First-principles data

PET-OMat-S (machine-learned potential) predicts that Y2CuAg in Amm2 has an average volume per atom of 23 Å^3/atom.